Task: estimate the the study of a defect (r2SCAN+rVV10, against HSE06's band edges, with one trapped carrier's self-interaction removed) result for Tl on Pb's site in CsPb2Cl5 (space group Cmmm).
Answer: defect formation enthalpy at mid-gap E_F under the growth conditions most favourable to the defect -0.13 eV

Task: estimate the the study of a defect (r2SCAN, against HSE06's band edges) result for an Ag vacancy in YAgTe₂ (space group P3m1, trigonal).
Answer: defect formation enthalpy at mid-gap E_F under the growth conditions most favourable to the defect -0.36 eV

Q: What does the study of a defect (r2SCAN, against HSE06's band edges) give for interstitial H in half-Heusler LiMgSb (space group F-43m)?
A: The defect formation enthalpy at mid-gap E_F under the growth conditions most favourable to the defect is 2.07 eV and the formation energy of interstitial H⁺ with the Fermi level at the valence band maximum is 1.30 eV.

Task: estimate the the study of a defect (r2SCAN, against HSE06's band edges) result for interstitial H in Rb4HfO4 (space group P-421c).
Answer: defect formation enthalpy at mid-gap E_F under the growth conditions most favourable to the defect 0.46 eV

Task: estimate the the study of a defect (r2SCAN+rVV10, against HSE06's band edges, with one trapped carrier's self-interaction removed) result for a Li atom occupying a Mg lattice site in MgZnSe₂ (space group Pna2₁, orthorhombic).
Answer: defect formation enthalpy at mid-gap E_F under the growth conditions most favourable to the defect 0.00 eV

Task: estimate the the study of a defect (r2SCAN+rVV10, against HSE06's band edges) result for a Te atom occupying an I lattice site in PbThI₆ (space group P-31c, trigonal).
Answer: defect formation enthalpy at mid-gap E_F under the growth conditions most favourable to the defect 1.15 eV

Q: What does the study of a defect (r2SCAN, against HSE06's band edges) give for a H interstitial in ZnAl₂Te₄ (space group Pc, monoclinic)?
A: The defect formation enthalpy at mid-gap E_F under the growth conditions most favourable to the defect is 1.47 eV.

Q: What does the study of a defect (r2SCAN, against HSE06's band edges) give for a Tl atom occupying a Pb lattice site in rhombohedral double perovskite Pb₂ScTaO₆?
A: The defect formation enthalpy at mid-gap E_F under the growth conditions most favourable to the defect is -0.27 eV and the E_peak of the acceptor emission is 2.15 eV.